Calculated properties

Ni5Cu2Au2 (Immm), +2% biaxial strain in the (001) plane by GGA-PBEsol => electronic density of states near the Fermi level (within about 0.2 eV) 1.406 states/eV per atom, spin polarization near E_F -61.92 %, largest local spin magnetic moment μ_spin 0.366 μ_B, mean in-plane stress σ_∥ (positive = tensile) 6.117 GPa
lithium magnesium platinum silicide LiMgPt3Si (R3m) by r²SCAN => electronic density of states near the Fermi level (within about 0.2 eV) 0.308 states/eV per atom
manganese rhodium antimonide Mn2Rh3Sb (P-3m1), -1.5% biaxial strain in the (0001) plane by GGA-PBEsol => electronic density of states near the Fermi level (within about 0.2 eV) 0.592 states/eV per atom, spin polarization near E_F -6.90 %, largest local spin magnetic moment μ_spin 3.716 μ_B, E_MAE (easy axis > 0) 0.066 meV atom⁻¹, magneto-crystalline anisotropy energy (MAE) per volume (positive values favour an easy axis) 0.734 MJ/m³, orbital magnetic moment μ_L of the most magnetic species 0.021 μ_B
La3O (P6322), on the lattice of Y3O by GGA-PBEsol => electronic density of states near the Fermi level (within about 0.2 eV) 1.131 states/eV per atom
ordered Ti0.8Zr0.2Fe (P4/mmm), at 6 GPa by HSE => electronic density of states near the Fermi level (within about 0.2 eV) 0.145 states/eV per atom
intermetallic TaW6Co (P4/mmm) by optB88-vdW+SOC => electronic density of states near the Fermi level (within about 0.2 eV) 0.733 states/eV per atom, largest local spin magnetic moment μ_spin 1.232 μ_B, largest absolute orbital contribution to an atom's magnetic moment 0.142 μ_B
calcium lanthanum palladium arsenide CaLaPd2As2 (P-3m1) by vdW-DF3-opt2 => electronic density of states near the Fermi level (within about 0.2 eV) 0.307 states/eV per atom
HfNbCoSi2 (I-4m2) by LDA => electronic density of states near the Fermi level (within about 0.2 eV) 1.045 states/eV per atom
PdPtNi4B2 (Amm2) by r²SCAN => electronic density of states near the Fermi level (within about 0.2 eV) 0.618 states/eV per atom
intermetallic MoNi7 (P-6m2) by GGA-PBEsol => electronic density of states near the Fermi level (within about 0.2 eV) 1.174 states/eV per atom, G_Hill 93.22 GPa, Young's modulus (Voigt–Reuss–Hill average) 248.1 GPa, C11 389.7 GPa, C12 188.3 GPa, C13 154.8 GPa
intermetallic OsNi6Cu (P4/mmm) by r²SCAN => electronic density of states near the Fermi level (within about 0.2 eV) 1.164 states/eV per atom, G_Hill 105.3 GPa, Young's modulus (Voigt–Reuss–Hill average) 275.8 GPa, C11 329.8 GPa, C12 202.6 GPa, C13 197.7 GPa
lead(IV) oxide (Fm-3m) by rSCAN => electronic density of states near the Fermi level (within about 0.2 eV) 0.250 states/eV per atom, Fermi-surface average of v_F 2.117 10⁵ m/s
molybdenum vanadium nitride MoV2N (P4/nmm) by GGA-PBEsol => electronic density of states near the Fermi level (within about 0.2 eV) 0.666 states/eV per atom, G_Hill 103.8 GPa, Young's modulus (Voigt–Reuss–Hill average) 276.1 GPa, C11 442.2 GPa, C12 212.2 GPa, C13 176.7 GPa
intermetallic TaCu3 (Fm-3m) by GGA-PBEsol => electronic density of states near the Fermi level (within about 0.2 eV) 0.369 states/eV per atom, Fermi-surface average of v_F 4.548 10⁵ m/s
HfZr4Zn (P4/mmm), +1.5% biaxial strain in the (100) plane by r²SCAN => electronic density of states near the Fermi level (within about 0.2 eV) 1.242 states/eV per atom, energy relative to the unstrained structure 4.301 meV atom⁻¹, mean in-plane stress σ_∥ (positive = tensile) 2.237 GPa
PdNiCuSn (Pmmm), +2.4% shear strain between [001] and [010] by optB86b-vdW => electronic density of states near the Fermi level (within about 0.2 eV) 0.440 states/eV per atom, Fermi-surface average of v_F 5.802 10⁵ m/s, energy relative to the unstrained structure 1.282 meV atom⁻¹, σ_shear 1.262 GPa
tantalum titanium selenide TaTi2Se6 (C2/m), -3.6% biaxial strain in the (001) plane by HSEsol => electronic density of states near the Fermi level (within about 0.2 eV) 0.320 states/eV per atom
NiAs-type titanium(II) telluride, at 3 GPa by optB86b-vdW => electronic density of states near the Fermi level (within about 0.2 eV) 0.641 states/eV per atom, Fermi-surface average of v_F 2.095 10⁵ m/s
InB4N2As3 (R3m), on the lattice of InB4N2P3 by r2SCAN+rVV10 => electronic density of states near the Fermi level (within about 0.2 eV) 0.124 states/eV per atom
intermetallic PtNi7 (P-6m2), on the lattice of CoNi7 by LDA => electronic density of states near the Fermi level (within about 0.2 eV) 1.756 states/eV per atom, spin polarization near E_F -72.25 %, largest local spin magnetic moment μ_spin 0.672 μ_B, E_MAE (easy axis > 0) 0.083 meV atom⁻¹, magneto-crystalline anisotropy energy (MAE) per volume (positive values favour an easy axis) 1.324 MJ/m³, orbital magnetic moment μ_L of the most magnetic species 0.033 μ_B
intermetallic RhAuCu4 (Pmmm), -3% biaxial strain in the (001) plane by r²SCAN => electronic density of states near the Fermi level (within about 0.2 eV) 0.638 states/eV per atom, mean in-plane stress σ_∥ (positive = tensile) -4.218 GPa
hexagonal palladium monotelluride by WC => electronic density of states near the Fermi level (within about 0.2 eV) 0.491 states/eV per atom, Fermi-surface average of v_F 5.850 10⁵ m/s
tungsten monocarbide (P63/mmc), on the lattice of WN by GGA-PBEsol => electronic density of states near the Fermi level (within about 0.2 eV) 0.276 states/eV per atom
GeMoF6 (R-3) by GGA-PBEsol => electronic density of states near the Fermi level (within about 0.2 eV) 0.879 states/eV per atom, spin polarization near E_F 100 %, G_Hill 11.28 GPa, Young's modulus (Voigt–Reuss–Hill average) 24.36 GPa, C11 21.71 GPa, C12 -5.99 GPa